DFT results

| Crystal | Space group | Functional | Formation energy per atom [eV atom⁻¹] |
|---|---|---|---|
| Li2Ag4Te3 | P21/c | r²SCAN+D4 | -0.39 |
| Ba5La19Bi3S29 | P1 | r2SCAN | -2.33 |
| CaY2Au6 | I4/mmm | r2SCAN | -0.84 |
| ThB2C | Cmmm | r²SCAN+rVV10 | -0.53 |
| Nd2Zn6Sn3 | P-62m | r2SCAN | -0.37 |
| Ag2CuSbS4 | I-42m | HSE06 | -0.22 |
| BaSr7Si4O16 | P1 | r2SCAN | -3.29 |
| Fe2Ga | P-3m1 | r2SCAN | -0.12 |
| Hf2BeB3 | P-6m2 | r2SCAN | -0.84 |
| Ir7Al | Fm-3m | r2SCAN | -0.25 |
| TlAgZn2O4 | I-42m | r2SCAN | -0.98 |
| Cu3TiTa3O11 | C2/c | r²SCAN+U | -2.52 |